Calculated properties

Sr3HfNb2O9 (P4/mmm, tetragonal), neutral Sr vacancy (V(Sr)) (site 1 of 2), supercell of 30 atoms / r2SCAN-L / density of states within about 0.4 eV of the Fermi level: 0.187 states/eV per atom
In5Ga2Sb7 (F222, orthorhombic), Cd on the In site (Cd(In)) (site 2 of 3), 20% Cd doping / r²SCAN / density of states within about 0.4 eV of the Fermi level: 0.383 states/eV per atom
FeMnAl2 (P4/mmm, tetragonal), Pt on the Fe site (Pt(Fe)), on 1 of 8 sublattice sites / PBEsol / density of states within about 0.4 eV of the Fermi level: 0.824 states/eV per atom / spin polarisation near the Fermi level: -37.14 % / net spin moment of the cell: 17.8 μB / largest spin moment on one atom: 2.244 μB
ScHfZr2 (P4/mmm, tetragonal), neutral Zr antisite on the Hf site (Zr(Hf)), supercell of 32 atoms / HSE12s / density of states within about 0.4 eV of the Fermi level: 1.150 states/eV per atom